* Al$_4$NP$_2$As in R3m: MACE-MPA-0 (machine-learned potential) wavenumber of the lowest-lying optical phonon at the Brillouin zone centre (negative if imaginary) 64.27 cm-1
* MgZn$_3$O$_4$ in Cm, under biaxial strain of +2.4% in the (100) plane: DFT (PBEsol) wavenumber of the lowest-lying optical phonon at the Brillouin zone centre (negative if imaginary) 104.1 cm-1